Relaxed structures from a DFT study of an adatom of F on free-standing monolayer 2H-WTe2

They can include metastable forms and reference structures, such as a clean host or a free molecule. Learned potentials proposed many of the starting structures, and made any amorphous part.

A slab (FTe72W36, charge +2, net moment 1 μB), relaxed in r2SCAN+rVV10:
109
Lattice="21.2283 0 0 -10.6142 18.3843 0 0 0 20" pbc="T T F"
Te 10.635 2.048 8.066
Te 7.099 2.052 8.068
Te 1.775 5.124 8.086
Te 5.327 5.123 8.069
Te 8.866 5.119 8.115
Te 12.407 5.115 8.105
Te 15.939 5.081 8.137
Te -3.545 8.154 8.127
Te -0.016 8.159 8.104
Te 3.528 8.181 8.133
Te 7.091 8.187 8.068
Te 10.633 8.188 8.105
Te -5.325 11.238 8.127
Te 1.749 11.235 8.085
Te 5.293 11.229 8.088
Te 12.37 11.263 8.138
Te -3.556 14.291 8.103
Te -0.01 14.282 8.084
Te 7.048 14.306 8.126
Te -1.765 17.348 8.131
Te 5.299 17.334 8.125
Te -5.289 17.36 8.086
Te 1.757 17.354 8.087
Te 0.026 2.026 8.17
Te 3.544 2.046 8.17
Te 14.192 2.032 8.221
Te 17.718 1.991 8.177
Te 14.156 8.173 8.181
Te -1.786 11.224 8.167
Te 8.856 11.274 8.223
Te 10.583 14.348 8.178
Te -8.847 17.394 8.17
Te -1.769 5.042 8.256
Te -7.132 14.33 8.256
Te 3.563 14.313 8.261
Te 8.875 17.38 8.631
W 7.063 0.031 9.892
W 10.641 0.031 9.896
W 8.873 3.038 9.886
W 1.748 3.146 9.942
W 5.376 3.104 9.89
W 12.331 3.091 9.917
W 3.557 6.1 9.893
W 10.648 6.148 9.909
W 14.169 6.08 9.944
W 0.073 6.157 9.939
W 7.068 6.165 9.887
W -1.771 9.141 9.935
W 8.842 9.132 9.918
W -5.272 9.213 9.946
W 1.72 9.223 9.911
W 5.348 9.201 9.898
W 12.351 9.231 9.944
W 3.519 12.15 9.929
W -3.583 12.28 9.934
W 0.029 12.274 9.921
W 6.969 12.296 9.94
W -1.767 15.263 9.91
W -5.246 15.369 9.939
W 1.667 15.356 9.929
W -7.016 18.324 9.941
W 3.519 18.272 9.938
W 19.488 2.928 10.036
W 16.024 3.084 9.989
W 17.63 6.15 9.965
W 14.141 12.193 9.965
W 10.683 12.337 9.99
W 5.406 15.378 10.031
W 12.281 15.413 10.036
W 17.394 0.07 10.075
W 0.289 0.166 10.112
W 8.758 15.029 10.076
Te 10.604 2.046 11.728
Te 14.132 2.039 11.673
Te 3.596 2.076 11.666
Te 7.105 2.06 11.705
Te -1.752 5.117 11.705
Te 5.337 5.123 11.706
Te 8.848 5.108 11.668
Te 12.374 5.108 11.739
Te 3.537 8.172 11.663
Te 7.074 8.16 11.729
Te 10.612 8.162 11.74
Te 14.151 8.17 11.709
Te -1.775 11.231 11.692
Te 8.832 11.219 11.674
Te -7.059 14.308 11.705
Te 3.484 14.268 11.671
Te -1.768 17.362 11.663
Te 1.693 17.359 11.749
Te 15.917 5.113 11.796
Te 1.824 5.165 11.756
Te -3.535 8.179 11.771
Te 0.006 8.178 11.752
Te -5.299 11.233 11.771
Te 1.74 11.218 11.754
Te 5.265 11.171 11.751
Te 12.386 11.228 11.797
Te -3.528 14.301 11.75
Te -0.029 14.283 11.753
Te -5.228 17.382 11.755
Te 17.699 2.047 11.891
Te 0.126 2.205 11.873
Te 6.948 14.087 11.934
Te 10.622 14.306 11.892
Te 8.063 16.913 11.892
Te -8.641 17.39 11.873
Te 5.059 17.359 11.933
F 9.844 17.939 11.875

A slab (FTe72W36, charge +2, net moment 1 μB), relaxed in r2SCAN+rVV10:
109
Lattice="21.2283 0 0 -10.6142 18.3843 0 0 0 20" pbc="T T F"
Te 10.592 2.05 8.064
Te 14.13 2.054 8.063
Te -1.774 5.123 8.082
Te 5.289 5.081 8.136
Te 8.822 5.116 8.102
Te 12.361 5.12 8.111
Te 15.902 5.124 8.063
Te -3.528 8.182 8.127
Te 0.016 8.159 8.098
Te 3.546 8.153 8.122
Te 10.595 8.19 8.101
Te 14.138 8.189 8.063
Te -5.294 11.232 8.084
Te -1.75 11.237 8.08
Te 5.327 11.24 8.122
Te 8.861 11.266 8.136
Te -7.048 14.31 8.129
Te 0.01 14.285 8.079
Te 3.558 14.293 8.099
Te -5.3 17.336 8.129
Te -1.758 17.357 8.086
Te 1.765 17.351 8.125
Te 5.291 17.363 8.084
Te -0.024 2.025 8.174
Te 3.512 1.991 8.181
Te 7.035 2.033 8.221
Te 17.687 2.046 8.169
Te 7.073 8.173 8.178
Te 1.787 11.225 8.16
Te 12.373 11.277 8.223
Te 10.648 14.352 8.182
Te 8.851 17.395 8.172
Te 1.77 5.04 8.256
Te -3.564 14.316 8.259
Te 7.135 14.333 8.255
Te -8.874 17.382 8.64
W 10.59 0.033 9.893
W 14.165 0.032 9.888
W 12.357 3.039 9.881
W -1.748 3.148 9.941
W 8.897 3.092 9.916
W 15.853 3.106 9.886
W 7.06 6.081 9.942
W 17.672 6.1 9.888
W -0.072 6.159 9.936
W 10.581 6.152 9.905
W 14.16 6.167 9.881
W 1.772 9.141 9.928
W 12.386 9.132 9.915
W -1.719 9.223 9.904
W 5.272 9.216 9.942
W 8.878 9.233 9.942
W 15.881 9.203 9.893
W -3.519 12.151 9.926
W -6.967 12.298 9.94
W -0.028 12.276 9.914
W 3.583 12.281 9.928
W 1.768 15.265 9.904
W -1.667 15.357 9.926
W 5.247 15.371 9.936
W -3.518 18.274 9.94
W 7.018 18.326 9.941
W 1.741 2.928 10.039
W 5.205 3.086 9.991
W 3.598 6.151 9.963
W 7.088 12.194 9.962
W 10.546 12.339 9.991
W -5.405 15.379 10.033
W 8.947 15.415 10.038
W 3.836 0.071 10.081
W 20.939 0.168 10.118
W 12.473 15.029 10.082
Te 7.098 2.041 11.675
Te 10.626 2.048 11.724
Te 14.123 2.062 11.701
Te 17.631 2.078 11.665
Te 1.752 5.12 11.704
Te 8.855 5.111 11.737
Te 12.381 5.109 11.663
Te 15.891 5.125 11.7
Te -3.536 8.173 11.657
Te -0.005 8.181 11.746
Te 7.076 8.171 11.705
Te 10.616 8.164 11.738
Te 14.156 8.161 11.725
Te -5.263 11.171 11.749
Te -1.738 11.219 11.747
Te 1.775 11.232 11.685
Te 12.398 11.219 11.673
Te -3.481 14.268 11.67
Te 0.031 14.284 11.748
Te 3.528 14.301 11.745
Te 7.057 14.308 11.704
Te -1.69 17.36 11.747
Te 1.769 17.362 11.659
Te 5.312 5.116 11.795
Te -1.824 5.168 11.753
Te 3.535 8.181 11.766
Te 5.297 11.235 11.766
Te 8.841 11.228 11.795
Te 5.227 17.383 11.752
Te 3.532 2.049 11.895
Te -0.127 2.209 11.876
Te -6.944 14.088 11.937
Te 10.606 14.306 11.895
Te -8.062 16.914 11.898
Te -5.057 17.358 11.937
Te 8.64 17.392 11.877
F -9.843 17.941 11.879

A slab (FTe72W36, charge +2, net moment 1 μB), relaxed in r2SCAN+rVV10:
109
Lattice="21.2283 0 0 -10.6142 18.3843 0 0 0 20" pbc="T T F"
Te 10.619 2.05 7.72
Te 8.847 5.106 7.73
Te 12.386 5.109 7.735
Te -3.545 8.171 7.738
Te 3.543 8.169 7.733
Te 7.082 8.171 7.717
Te 10.619 8.173 7.732
Te 14.15 8.167 7.723
Te -5.307 11.229 7.735
Te -1.766 11.235 7.721
Te 1.767 11.238 7.717
Te 5.314 11.234 7.733
Te 0.003 14.298 7.719
Te -1.765 17.368 7.732
Te 1.77 17.372 7.735
Te 3.521 2.032 7.803
Te 7.065 2.045 7.77
Te 14.168 2.046 7.767
Te 17.709 2.036 7.812
Te -1.767 5.113 7.766
Te 1.764 5.11 7.763
Te 5.304 5.096 7.77
Te 15.929 5.096 7.77
Te 0 8.163 7.769
Te 8.856 11.245 7.766
Te 12.378 11.246 7.767
Te -7.066 14.297 7.762
Te -3.543 14.303 7.768
Te 3.547 14.305 7.764
Te 7.075 14.306 7.762
Te 10.618 14.321 7.804
Te -5.302 17.359 7.763
Te 5.311 17.363 7.766
Te 0.005 1.978 8.095
Te -8.898 17.398 8.091
Te 8.911 17.4 8.097
W 10.613 0.017 9.532
W 8.866 3.065 9.539
W 12.372 3.067 9.54
W 7.091 6.147 9.538
W 10.612 6.13 9.533
W 14.148 6.14 9.542
W -1.785 9.21 9.538
W 1.788 9.216 9.535
W 5.32 9.186 9.53
W 8.84 9.175 9.537
W 12.394 9.181 9.54
W 15.907 9.186 9.536
W -3.527 12.233 9.537
W 3.531 12.233 9.533
W 0 12.257 9.528
W -1.739 15.325 9.535
W 1.749 15.328 9.534
W 5.288 3.054 9.585
W 15.931 3.06 9.589
W 0 6.12 9.584
W 3.527 6.145 9.558
W -3.529 6.152 9.562
W -7.05 12.25 9.558
W 7.06 12.261 9.555
W 10.615 12.275 9.584
W -5.315 15.326 9.581
W 5.315 15.326 9.581
W -3.521 18.366 9.558
W 3.528 18.369 9.559
W 3.702 0.031 9.658
W 17.539 0.033 9.663
W 1.883 3.189 9.661
W 19.358 3.189 9.661
W 8.799 15.167 9.66
W 12.442 15.168 9.656
W 0.014 0.003 10.111
Te 7.108 2.047 11.346
Te 10.618 2.046 11.35
Te 5.328 5.133 11.346
Te 8.853 5.111 11.339
Te 12.376 5.113 11.339
Te -3.551 8.201 11.349
Te 0.003 8.214 11.334
Te 3.551 8.2 11.343
Te 7.079 8.173 11.349
Te 10.616 8.165 11.338
Te -5.286 11.211 11.348
Te -1.758 11.241 11.346
Te 1.762 11.243 11.344
Te 5.292 11.214 11.341
Te 8.834 11.208 11.346
Te 12.396 11.209 11.349
Te -3.501 14.28 11.332
Te 0.004 14.29 11.343
Te 3.505 14.279 11.332
Te -1.736 17.359 11.346
Te 1.74 17.362 11.344
Te 14.123 2.046 11.353
Te 0.001 2.393 11.426
Te 15.905 5.132 11.355
Te -1.805 5.233 11.438
Te 1.804 5.231 11.438
Te 14.151 8.17 11.352
Te -6.983 14.204 11.434
Te 6.99 14.211 11.435
Te -8.535 17.183 11.426
Te 8.558 17.195 11.428
Te -5.178 17.332 11.435
Te 5.186 17.334 11.435
Te 3.596 2.073 11.474
Te 17.634 2.079 11.471
Te 10.621 14.235 11.469
F 0.028 0.006 12.283

A slab (FTe72W36, charge +2, net moment 3 μB), relaxed in r2SCAN+rVV10:
109
Lattice="21.2283 0 0 -10.6142 18.3843 0 0 0 20" pbc="T T F"
Te 7.066 2.04 7.748
Te 10.617 2.047 7.686
Te 14.167 2.04 7.748
Te -1.757 5.11 7.72
Te 1.763 5.108 7.722
Te 5.3 5.099 7.749
Te 8.847 5.108 7.705
Te 12.387 5.107 7.704
Te 15.933 5.099 7.747
Te -3.54 8.171 7.706
Te 3.545 8.17 7.707
Te 7.082 8.171 7.686
Te 10.617 8.173 7.704
Te 14.152 8.17 7.687
Te -5.308 11.233 7.707
Te -1.762 11.239 7.685
Te 1.766 11.239 7.684
Te 5.312 11.233 7.706
Te 8.851 11.249 7.748
Te 12.383 11.249 7.747
Te -7.067 14.307 7.72
Te 0.002 14.293 7.684
Te 7.073 14.307 7.721
Te -5.308 17.356 7.721
Te -1.766 17.368 7.707
Te 1.77 17.368 7.706
Te 5.312 17.355 7.72
Te 3.522 2.033 7.774
Te 17.711 2.033 7.774
Te 0.003 8.159 7.753
Te -3.546 14.306 7.753
Te 3.551 14.306 7.753
Te 10.617 14.322 7.774
Te 0.002 1.959 8.116
Te -8.915 17.407 8.116
Te 8.921 17.406 8.116
W 10.617 0.02 9.503
W 8.874 3.065 9.511
W 12.36 3.066 9.51
W -3.505 6.147 9.529
W 3.509 6.146 9.53
W 10.618 6.13 9.504
W 7.092 6.153 9.511
W 14.142 6.151 9.511
W -1.79 9.223 9.508
W 1.795 9.224 9.508
W 5.327 9.184 9.504
W 8.835 9.171 9.511
W 12.398 9.172 9.511
W 15.908 9.184 9.503
W -3.521 12.222 9.508
W 3.525 12.22 9.507
W -7.043 12.275 9.529
W 0.002 12.257 9.5
W 7.047 12.276 9.529
W -1.729 15.326 9.508
W 1.732 15.327 9.507
W -3.537 18.35 9.53
W 3.54 18.349 9.529
W 3.735 0.04 9.633
W 17.497 0.039 9.632
W 5.286 3.051 9.557
W 15.947 3.053 9.555
W 1.902 3.213 9.634
W 19.332 3.215 9.63
W 0.002 6.093 9.557
W 10.618 12.285 9.556
W 8.784 15.133 9.633
W 12.451 15.135 9.631
W -5.335 15.339 9.556
W 5.341 15.34 9.556
W 0.004 0.001 10.156
Te 7.109 2.042 11.313
Te 10.617 2.044 11.326
Te 14.125 2.042 11.312
Te 5.323 5.135 11.312
Te 8.855 5.112 11.309
Te 12.379 5.112 11.31
Te 15.911 5.135 11.313
Te -3.547 8.201 11.315
Te 0.002 8.21 11.292
Te 3.552 8.201 11.315
Te 7.079 8.173 11.327
Te 10.617 8.164 11.31
Te 14.155 8.172 11.326
Te -5.285 11.211 11.315
Te -1.755 11.243 11.323
Te 1.759 11.243 11.324
Te 5.29 11.211 11.315
Te 8.831 11.211 11.312
Te 12.403 11.211 11.313
Te -3.503 14.281 11.293
Te 0.002 14.286 11.323
Te 3.507 14.281 11.291
Te -1.736 17.359 11.315
Te 1.74 17.36 11.315
Te 3.597 2.076 11.448
Te 17.638 2.076 11.444
Te 0.001 2.402 11.416
Te -1.798 5.231 11.425
Te 1.802 5.231 11.427
Te -6.982 14.212 11.425
Te 6.987 14.211 11.426
Te 10.618 14.236 11.445
Te -8.531 17.184 11.416
Te 8.536 17.185 11.415
Te -5.182 17.329 11.426
Te 5.187 17.329 11.426
F 0.004 0 12.316

A slab (FTe72W36, charge +2, net moment 1 μB), relaxed in r2SCAN+rVV10:
109
Lattice="21.2283 0 0 -10.6142 18.3843 0 0 0 20" pbc="T T F"
Te 0.011 2.077 7.443
Te 17.676 2.078 7.441
Te 7.05 14.274 7.439
Te 10.639 14.275 7.438
Te -8.811 17.355 7.438
Te 5.27 17.356 7.437
Te 7.077 2.044 7.494
Te 10.609 2.046 7.494
Te 1.776 5.116 7.486
Te 5.31 5.109 7.5
Te 8.844 5.104 7.537
Te 12.376 5.109 7.498
Te 15.911 5.118 7.487
Te -3.54 8.173 7.493
Te -0.001 8.173 7.495
Te 3.536 8.169 7.544
Te 7.073 8.167 7.495
Te 10.615 8.168 7.493
Te 14.153 8.17 7.543
Te -5.302 11.234 7.494
Te -1.769 11.231 7.541
Te 1.762 11.233 7.495
Te 5.302 11.223 7.484
Te 12.387 11.222 7.487
Te -3.536 14.294 7.492
Te -0.004 14.296 7.491
Te -5.292 17.366 7.492
Te -1.77 17.357 7.542
Te 1.751 17.366 7.49
Te 3.532 2.037 7.573
Te 14.157 2.038 7.568
Te -1.769 5.097 7.573
Te 8.845 11.24 7.576
Te -7.083 14.301 7.577
Te 3.544 14.301 7.574
Te 8.844 17.362 7.665
W 7.052 0.022 9.315
W 10.636 0.023 9.314
W 0.22 0.124 9.297
W 17.47 0.124 9.296
W 8.841 3.031 9.315
W 19.457 2.957 9.307
W 1.696 3.103 9.313
W 5.351 3.087 9.315
W 12.341 3.086 9.313
W 15.991 3.102 9.311
W 3.535 6.09 9.315
W 7.055 6.145 9.315
W 10.633 6.149 9.315
W 14.148 6.092 9.314
W 0.055 6.153 9.313
W 17.635 6.154 9.313
W 8.845 9.134 9.314
W -5.276 9.213 9.314
W -1.772 9.154 9.314
W 1.738 9.211 9.314
W 5.336 9.214 9.314
W 12.352 9.209 9.314
W 3.545 12.189 9.312
W 14.145 12.188 9.313
W -3.564 12.274 9.314
W 0.025 12.276 9.314
W 7.002 12.307 9.311
W 10.687 12.311 9.311
W 8.845 15.063 9.296
W -1.771 15.277 9.314
W -5.253 15.355 9.314
W 1.716 15.353 9.312
W 5.398 15.377 9.306
W 12.289 15.376 9.308
W -7.088 18.296 9.313
W 3.545 18.3 9.31
Te 8.843 17.361 10.625
Te -1.77 5.092 11.05
Te 8.845 11.242 11.049
Te -7.087 14.303 11.047
Te 3.549 14.304 11.046
Te 3.531 2.037 11.056
Te 7.078 2.043 11.137
Te 10.61 2.045 11.134
Te 14.158 2.037 11.056
Te 1.773 5.115 11.142
Te 5.31 5.109 11.131
Te 8.845 5.104 11.093
Te 12.377 5.108 11.13
Te 15.913 5.116 11.138
Te -3.539 8.171 11.134
Te -0.002 8.172 11.133
Te 3.536 8.17 11.086
Te 7.073 8.169 11.134
Te 10.615 8.169 11.136
Te 14.154 8.17 11.085
Te -5.303 11.234 11.134
Te -1.769 11.231 11.087
Te 1.764 11.235 11.132
Te 5.302 11.226 11.141
Te 12.386 11.224 11.14
Te -3.537 14.295 11.136
Te -0.002 14.296 11.135
Te -5.294 17.366 11.137
Te -1.769 17.357 11.087
Te 1.754 17.365 11.134
Te 0.006 2.072 11.17
Te 17.679 2.072 11.169
Te 7.052 14.281 11.171
Te 10.635 14.281 11.174
Te -8.818 17.354 11.176
Te 5.276 17.355 11.172
F 8.844 17.353 12.563

A slab (FTe72W36, net moment 1 μB), relaxed in r2SCAN+rVV10:
109
Lattice="21.2283 0 0 -10.6142 18.3843 0 0 0 20" pbc="T T F"
Te -0.006 2.022 7.439
Te 3.542 2.036 7.394
Te 7.078 2.038 7.399
Te 10.614 2.038 7.4
Te 14.151 2.036 7.394
Te 17.698 2.022 7.438
Te -1.768 5.097 7.399
Te 1.762 5.107 7.393
Te 5.304 5.1 7.397
Te 8.846 5.101 7.391
Te 12.388 5.1 7.397
Te 15.93 5.108 7.393
Te -3.533 8.167 7.399
Te -0.003 8.167 7.4
Te 3.535 8.169 7.391
Te 7.074 8.165 7.383
Te 10.618 8.165 7.383
Te 14.157 8.169 7.391
Te -5.303 11.237 7.397
Te -1.768 11.237 7.402
Te 1.767 11.237 7.397
Te 5.3 11.229 7.379
Te 8.846 11.233 7.383
Te 12.392 11.229 7.379
Te -7.077 14.305 7.406
Te -3.535 14.301 7.402
Te 0 14.301 7.402
Te 3.541 14.306 7.407
Te 7.065 14.295 7.364
Te 10.628 14.295 7.363
Te -8.861 17.379 7.42
Te -5.312 17.364 7.413
Te -1.768 17.361 7.409
Te 1.777 17.364 7.413
Te 5.327 17.379 7.421
Te 8.847 17.373 7.381
W 8.847 15.32 9.126
W 3.529 0.007 9.211
W 7.077 0.002 9.205
W 10.616 0.002 9.205
W 14.164 0.007 9.211
W -1.768 3.076 9.22
W 1.792 3.071 9.195
W 5.307 3.054 9.197
W 8.846 3.063 9.197
W 12.385 3.055 9.197
W 15.9 3.071 9.194
W -3.53 6.124 9.199
W -0.006 6.123 9.2
W 3.533 6.129 9.191
W 7.078 6.127 9.188
W 10.614 6.127 9.188
W 14.159 6.129 9.19
W -5.305 9.192 9.193
W -1.768 9.194 9.198
W 1.77 9.193 9.193
W 5.309 9.193 9.185
W 8.846 9.185 9.178
W 12.383 9.193 9.185
W -3.538 12.259 9.2
W 0.002 12.259 9.2
W 3.545 12.25 9.192
W 7.066 12.259 9.173
W 10.626 12.259 9.173
W 14.147 12.25 9.192
W -5.302 15.316 9.205
W -1.768 15.317 9.206
W 1.766 15.316 9.205
W 5.322 15.335 9.198
W 12.37 15.335 9.198
W 7.125 18.346 9.247
W 10.57 18.345 9.246
Te 3.54 2.049 11.008
Te 7.078 2.046 11.001
Te 10.615 2.046 11
Te 14.152 2.049 11.008
Te 0.022 2.055 11.002
Te 17.671 2.056 11.002
Te -1.768 5.113 11.015
Te 1.77 5.109 10.997
Te 5.307 5.108 10.986
Te 8.846 5.111 10.99
Te 12.385 5.108 10.986
Te 15.922 5.11 10.996
Te -3.539 8.171 10.995
Te 0.002 8.171 10.994
Te 3.542 8.171 10.988
Te 7.079 8.172 10.983
Te 10.613 8.172 10.983
Te 14.15 8.171 10.987
Te -5.311 11.234 10.993
Te -1.768 11.235 10.998
Te 1.775 11.234 10.994
Te 5.316 11.234 10.987
Te 8.846 11.237 10.964
Te 12.376 11.234 10.987
Te -7.087 14.295 10.991
Te -3.537 14.295 11.006
Te 0.002 14.295 11.007
Te 3.551 14.295 10.991
Te 7.105 14.308 10.967
Te 10.589 14.308 10.967
Te -8.846 17.355 11.021
Te -5.308 17.362 11.002
Te -1.768 17.362 11.003
Te 1.772 17.362 11.002
Te 5.311 17.356 11.02
Te 8.847 17.382 11.12
F 19.46 0.522 12.637

A slab (FTe72W36, net moment 1 μB), relaxed in r2SCAN+rVV10:
109
Lattice="21.2283 0 0 -10.6142 18.3843 0 0 0 20" pbc="T T F"
Te 0.001 2.032 7.429
Te 3.533 2.049 7.41
Te 7.073 2.04 7.422
Te 10.616 2.041 7.416
Te 14.157 2.04 7.423
Te 17.696 2.049 7.409
Te -1.764 5.103 7.432
Te 1.766 5.103 7.431
Te 5.306 5.111 7.417
Te 8.845 5.107 7.417
Te 12.385 5.107 7.416
Te 15.924 5.111 7.418
Te -3.535 8.172 7.427
Te 0.001 8.173 7.426
Te 3.537 8.172 7.427
Te 7.072 8.17 7.418
Te 10.615 8.175 7.422
Te 14.158 8.17 7.418
Te -5.306 11.24 7.43
Te -1.765 11.233 7.426
Te 1.768 11.233 7.426
Te 5.309 11.24 7.431
Te 8.838 11.236 7.409
Te 12.393 11.235 7.409
Te -7.084 14.304 7.428
Te -3.542 14.296 7.431
Te 0.002 14.296 7.426
Te 3.544 14.297 7.431
Te 7.086 14.304 7.428
Te 10.616 14.311 7.436
Te -8.855 17.356 7.433
Te -5.302 17.355 7.408
Te -1.765 17.358 7.418
Te 1.767 17.359 7.418
Te 5.305 17.355 7.41
Te 8.857 17.357 7.439
W 3.544 0.001 9.195
W 10.615 0 9.219
W 17.683 0.006 9.2
W 1.766 3.054 9.225
W 5.299 3.07 9.214
W 8.848 3.064 9.215
W 12.383 3.065 9.215
W 15.932 3.07 9.215
W 19.463 3.051 9.226
W -3.538 6.127 9.224
W 0.002 6.137 9.228
W 3.54 6.126 9.223
W 7.077 6.127 9.218
W 10.615 6.126 9.215
W 14.153 6.127 9.219
W -5.307 9.192 9.223
W -1.767 9.192 9.228
W 1.769 9.192 9.228
W 5.309 9.192 9.223
W 8.836 9.197 9.214
W 12.394 9.197 9.214
W 10.616 12.248 9.197
W -3.529 12.251 9.227
W 0.001 12.255 9.228
W 3.532 12.251 9.228
W 7.085 12.265 9.225
W 14.145 12.264 9.224
W -8.847 15.325 9.247
W -5.317 15.324 9.224
W -1.768 15.321 9.223
W 1.77 15.321 9.223
W 5.319 15.322 9.226
W 8.849 15.32 9.248
W -10.609 18.38 9.248
W -3.537 18.372 9.214
W 3.539 18.372 9.215
Te 0.001 2.039 11.04
Te 3.537 2.026 11.014
Te 7.072 2.039 11.006
Te 10.615 2.044 11.016
Te 14.157 2.04 11.007
Te 17.692 2.029 11.018
Te -1.768 5.101 11.02
Te 1.771 5.101 11.021
Te 5.309 5.104 11.021
Te 8.847 5.106 11.016
Te 12.383 5.106 11.016
Te 15.921 5.105 11.021
Te -3.539 8.17 11.023
Te 0.001 8.173 11.031
Te 3.541 8.169 11.023
Te 7.08 8.171 11.02
Te 10.615 8.176 11.007
Te 14.151 8.171 11.02
Te -5.311 11.237 11.02
Te -1.766 11.233 11.03
Te 1.768 11.233 11.031
Te 5.313 11.237 11.021
Te 8.858 11.243 11.015
Te 12.373 11.243 11.016
Te -7.078 14.3 11.038
Te -3.542 14.302 11.019
Te 0.001 14.301 11.023
Te 3.544 14.301 11.021
Te 7.08 14.3 11.04
Te -5.32 17.369 11.015
Te -1.77 17.365 11.02
Te 1.771 17.365 11.02
Te 5.32 17.368 11.017
Te 8.842 17.366 11.049
Te 10.617 14.295 11.05
Te -8.841 17.363 11.055
F 10.627 16.348 12.592

A slab (FTe72W36, net moment 1 μB), relaxed in r2SCAN+rVV10:
109
Lattice="21.2283 0 0 -10.6142 18.3843 0 0 0 20" pbc="T T F"
Te 17.677 2.118 7.425
Te 10.66 14.254 7.437
Te 7.078 2.042 7.521
Te 10.617 2.043 7.523
Te -0.001 2.071 7.47
Te 1.775 5.116 7.511
Te 5.309 5.105 7.522
Te 12.383 5.11 7.521
Te 15.913 5.137 7.511
Te -3.532 8.183 7.515
Te 0 8.177 7.515
Te 7.079 8.167 7.52
Te 10.618 8.166 7.522
Te -5.295 11.236 7.517
Te 1.768 11.229 7.527
Te 5.307 11.222 7.528
Te 12.402 11.215 7.51
Te -3.533 14.297 7.516
Te -0.003 14.3 7.53
Te 7.039 14.272 7.5
Te -8.823 17.349 7.47
Te 5.282 17.333 7.516
Te -5.296 17.363 7.514
Te 1.765 17.367 7.525
Te 3.525 2.035 7.616
Te 14.171 2.056 7.604
Te -1.767 5.107 7.618
Te 8.846 5.104 7.587
Te 3.537 8.166 7.585
Te 14.161 8.177 7.585
Te -1.768 11.236 7.584
Te 8.864 11.237 7.604
Te -7.079 14.301 7.618
Te 3.512 14.281 7.562
Te -1.771 17.364 7.586
Te 8.812 17.348 7.707
W 7.03 0.027 9.343
W 10.649 0.026 9.343
W 0.2 0.116 9.319
W 17.477 0.243 9.324
W 19.442 2.95 9.331
W 8.845 3.013 9.343
W 1.674 3.108 9.338
W 5.36 3.093 9.342
W 12.338 3.098 9.341
W 16.021 3.131 9.336
W 3.538 6.072 9.342
W 14.151 6.089 9.341
W 0.073 6.17 9.34
W 7.034 6.151 9.343
W 10.658 6.15 9.342
W 17.623 6.177 9.339
W -1.766 9.145 9.342
W 8.85 9.13 9.341
W -5.252 9.225 9.342
W 1.724 9.208 9.343
W 5.349 9.201 9.342
W 12.348 9.213 9.341
W 3.533 12.215 9.342
W 14.157 12.175 9.34
W -3.577 12.284 9.343
W 0.037 12.275 9.343
W 7.027 12.284 9.34
W 10.718 12.303 9.337
W 8.916 15.017 9.326
W -1.778 15.274 9.343
W 1.736 15.339 9.342
W 5.304 15.292 9.337
W -5.237 15.361 9.341
W 12.274 15.366 9.332
W -7.087 18.28 9.338
W 3.54 18.326 9.339
Te 8.798 17.34 10.62
Te 3.523 2.034 11.065
Te 14.173 2.057 11.075
Te -1.767 5.101 11.056
Te 8.846 5.105 11.099
Te 3.537 8.165 11.1
Te 14.161 8.177 11.098
Te -1.769 11.235 11.102
Te 8.867 11.238 11.075
Te -7.084 14.304 11.058
Te 3.516 14.282 11.119
Te -1.771 17.364 11.101
Te 7.077 2.042 11.165
Te 10.618 2.044 11.162
Te -0.009 2.061 11.19
Te 17.68 2.115 11.235
Te 1.772 5.112 11.17
Te 5.308 5.105 11.164
Te 12.385 5.109 11.162
Te 15.915 5.134 11.167
Te -3.532 8.18 11.167
Te -0.001 8.175 11.168
Te 7.08 8.168 11.164
Te 10.618 8.167 11.161
Te -5.298 11.237 11.167
Te 1.769 11.23 11.158
Te 5.307 11.224 11.155
Te 12.401 11.217 11.169
Te -3.536 14.297 11.169
Te -0.002 14.301 11.156
Te 7.042 14.276 11.172
Te 10.66 14.257 11.225
Te -8.836 17.348 11.191
Te 5.287 17.335 11.155
Te -5.301 17.363 11.169
Te 1.768 17.367 11.158
F 8.842 17.364 12.575
